Compound  Space group  Case  Method  Refractive index at 1550 nm, if that lies below the direct gap  Birefringence at 1550 nm, if that lies below the direct gap
triclinic NbS2ICl  P-1  gap: HSE06, wavelength: 1550, thickness: 500  r²SCAN with independent particles and HSE06's gap, at 1550 nm  2.54  0.252